Crystal	Symmetry	System	Theory	Remark	Result
Cs$_{2}$LiY(BH$_{4}$)$_{6}$	No. 202	p-type conduction	HSE06 with spin–orbit coupling	-	S at carrier concentration 1e+18 cm⁻³ and T = 900 K 816 μV K⁻¹; S at carrier concentration 1e+19 cm⁻³ and T = 900 K 617 μV K⁻¹; S at carrier concentration 1e+20 cm⁻³ and T = 900 K 419 μV K⁻¹; S at carrier concentration 1e+21 cm⁻³ and T = 900 K 227 μV K⁻¹
CaAl4Si2O10(OH)2	Cc	holes	HSE06 with spin–orbit coupling	The holes are so heavy that they may hop rather than move in bands, which the calculation assumes	S at carrier concentration 1e+18 cm⁻³ and T = 900 K 838 μV K⁻¹; S at carrier concentration 1e+19 cm⁻³ and T = 900 K 639 μV K⁻¹; S at carrier concentration 1e+20 cm⁻³ and T = 900 K 441 μV K⁻¹; S at carrier concentration 1e+21 cm⁻³ and T = 900 K 241 μV K⁻¹
In2Sn3S7	P21/m	electrons	r2SCAN with spin–orbit coupling	The undoped crystal's own electrons and holes change the coefficient by 10 μV/K or more up to 10¹⁸ per cm³ at 600 K and up to 10¹⁹ at 900 K, and the second set's often at heavier doping and lower temperature too. Those values hang on the gap, and on giving electrons and holes the same relaxation time. r2SCAN usually makes a gap too narrow. HSE06 gives these bands a gap of 1.02 eV	S at carrier concentration 1e+18 cm⁻³ and T = 900 K -130 μV K⁻¹; S at carrier concentration 1e+19 cm⁻³ and T = 900 K -397 μV K⁻¹; S at carrier concentration 1e+20 cm⁻³ and T = 900 K -285 μV K⁻¹; S at carrier concentration 1e+21 cm⁻³ and T = 900 K -102 μV K⁻¹
2H-LiNbS$_{2}$	No. 194	p-type conduction	r2SCAN with spin–orbit coupling	The undoped crystal's own electrons and holes change the coefficient by 10 μV/K or more up to 10¹⁸ per cm³ at 900 K, and the second set's often at heavier doping and lower temperature too. Those values hang on the gap, and on giving electrons and holes the same relaxation time. r2SCAN usually makes a gap too narrow. HSE06 gives these bands a gap of 1.13 eV	S at carrier concentration 1e+18 cm⁻³ and T = 900 K 258 μV K⁻¹; S at carrier concentration 1e+19 cm⁻³ and T = 900 K 366 μV K⁻¹; S at carrier concentration 1e+20 cm⁻³ and T = 900 K 192 μV K⁻¹; S at carrier concentration 1e+21 cm⁻³ and T = 900 K 92 μV K⁻¹
ordered Mg$_{0.5}$Hg$_{0.5}$Se$_{0.5}$S$_{0.5}$	No. 160	p-type conduction	HSE06 with spin–orbit coupling	-	S at carrier concentration 1e+18 cm⁻³ and T = 900 K 632 μV K⁻¹; S at carrier concentration 1e+19 cm⁻³ and T = 900 K 439 μV K⁻¹; S at carrier concentration 1e+20 cm⁻³ and T = 900 K 251 μV K⁻¹; S at carrier concentration 1e+21 cm⁻³ and T = 900 K 110 μV K⁻¹
C16H24AgKN4O12	I4/m	electrons	r2SCAN with spin–orbit coupling	The electrons are so heavy that they may hop rather than move in bands, which the calculation assumes	S at carrier concentration 1e+18 cm⁻³ and T = 900 K -709 μV K⁻¹; S at carrier concentration 1e+19 cm⁻³ and T = 900 K -510 μV K⁻¹; S at carrier concentration 1e+20 cm⁻³ and T = 900 K -310 μV K⁻¹; S at carrier concentration 1e+21 cm⁻³ and T = 900 K -88 μV K⁻¹
YInS$_{2}$	No. 160	p-type conduction	r2SCAN with spin–orbit coupling	-	S at carrier concentration 1e+18 cm⁻³ and T = 900 K 514 μV K⁻¹; S at carrier concentration 1e+19 cm⁻³ and T = 900 K 324 μV K⁻¹; S at carrier concentration 1e+20 cm⁻³ and T = 900 K 147 μV K⁻¹
Mg2ScNbO6	R3	electrons	r2SCAN with spin–orbit coupling	-	S at carrier concentration 1e+18 cm⁻³ and T = 900 K -882 μV K⁻¹; S at carrier concentration 1e+19 cm⁻³ and T = 900 K -683 μV K⁻¹; S at carrier concentration 1e+20 cm⁻³ and T = 900 K -485 μV K⁻¹; S at carrier concentration 1e+21 cm⁻³ and T = 900 K -287 μV K⁻¹
stannite Ag$_{2}$CdSnS$_{4}$	-	CB electrons	r2SCAN with spin–orbit coupling	The undoped crystal's own electrons and holes change the coefficient by 10 μV/K or more up to 10¹⁸ per cm³ at 900 K, and the second set's often at heavier doping and lower temperature too. Those values hang on the gap, and on giving electrons and holes the same relaxation time. r2SCAN usually makes a gap too narrow. HSE06 gives these bands a gap of 1.31 eV	S at carrier concentration 1e+18 cm⁻³ and T = 900 K -303 μV K⁻¹; S at carrier concentration 1e+19 cm⁻³ and T = 900 K -210 μV K⁻¹; S at carrier concentration 1e+20 cm⁻³ and T = 900 K -82 μV K⁻¹
BeGeP2	I-42d	holes	HSE06 with spin–orbit coupling	-	S at carrier concentration 1e+18 cm⁻³ and T = 900 K 666 μV K⁻¹; S at carrier concentration 1e+19 cm⁻³ and T = 900 K 468 μV K⁻¹; S at carrier concentration 1e+20 cm⁻³ and T = 900 K 275 μV K⁻¹; S at carrier concentration 1e+21 cm⁻³ and T = 900 K 107 μV K⁻¹
LaGaO$_{3}$	No. 140	CB electrons	HSE06 with spin–orbit coupling	-	S at carrier concentration 1e+18 cm⁻³ and T = 900 K -564 μV K⁻¹; S at carrier concentration 1e+19 cm⁻³ and T = 900 K -368 μV K⁻¹; S at carrier concentration 1e+20 cm⁻³ and T = 900 K -181 μV K⁻¹
PbSn3Te4	Cmmm	holes	HSE06 with spin–orbit coupling	-	S at carrier concentration 1e+18 cm⁻³ and T = 900 K 69 μV K⁻¹; S at carrier concentration 1e+19 cm⁻³ and T = 900 K 131 μV K⁻¹; S at carrier concentration 1e+20 cm⁻³ and T = 900 K 210 μV K⁻¹; S at carrier concentration 1e+21 cm⁻³ and T = 900 K 92 μV K⁻¹